Computed values

r²SCAN+rVV10 predicts that Rb2CoVS4 (space group Fddd) has a valence-band separation E<sub>v1</sub> − E<sub>v2</sub> within the VBM spin channel of 0.00 eV. r²SCAN+U shifted to the HSE06 gap predicts that NiCu<sub>2</sub>F<sub>6</sub> (space group C2/m, monoclinic) has a RI (long-wavelength limit) of 1.57, an optical permittivity ε<sub>opt</sub> of 2.45, a n at 589 nm of 1.58, a Δn (long-wavelength limit) of 0.094, a birefringence (λ = 589 nm) of 0.102 and an Abbe's number of 49. r²SCAN gives ZnRh<sub>2</sub>Ti<sub>3</sub> (space group P4/mmm, tetragonal) an EFG tensor eigenvalue V<sub>zz</sub> for Rh of -4.07 ×10²¹ V/m², a η of the EFG at Rh of 0.00, an EFG tensor eigenvalue V<sub>zz</sub> for Zn of 0.84 ×10²¹ V/m², a η of the EFG at Zn of 0.00, an unsigned quadrupole coupling constant (QCC) of Zn of 2.48 MHz and a highest-frequency Zn NQR line of 0.745 MHz. HSE06 gives ZnCu<sub>2</sub>SiTe<sub>2</sub>Se<sub>2</sub> (space group Fmm2, orthorhombic) a calculated lowest direct bandgap of 1.03 eV, a calculated E<sub>g</sub> (with SOC) of 0.83 eV and a calculated minimum vertical band gap in the presence of SOC of 0.95 eV. r²SCAN+U gives tripotassium hexafluorocobaltate (K<sub>3</sub>CoF<sub>6</sub>) (space group C2/m, monoclinic) a total magnetic moment per atom of 0.00 Bohr magnetons per atom. r²SCAN+U gives Cs2Cu3TiF12 (space group P21/c) a convex hull distance ΔE<sub>hull</sub> of 0.0 meV per atom and a calculated density of 4.29 g/cc. r²SCAN+rVV10 gives HgAg<sub>2</sub>SiTeS<sub>3</sub> (space group Cm, monoclinic) an electron density-of-states effective mass of 0.20 m_e, a N<sub>c</sub> at room temperature of 2.2e+18 cm⁻³, an energy separation to the next conduction band of 1.51 eV, a m<sub>h</sub>* of 0.80 m_e, a hole density-of-states effective mass of 1.6 m_e and an effective density of states at the valence band edge at room temperature of 4.9e+19 cm⁻³. r²SCAN+rVV10 predicts that BiSnCa<sub>2</sub> (space group P4/mmm, tetragonal) has a Sn 5s electron count per atom (filled states) of 1.8, an occupied Sn 5s band centre relative to E<sub>F</sub> of -7.15 eV, a Sn 5p electron count per atom (filled states) of 3.5, an occupied Sn 5p band centre relative to E<sub>F</sub> of -1.98 eV, a Bi 6s electron count per atom (filled states) of 1.9 and an occupied Bi 6s band centre relative to E<sub>F</sub> of -11.20 eV.